* LiBa2P in P63/mmc: BEEF-vdW E_f -0.67 eV atom⁻¹
* S3 Ta1 in No. 11: rev-vdW-DF2 E_f -0.88 eV atom⁻¹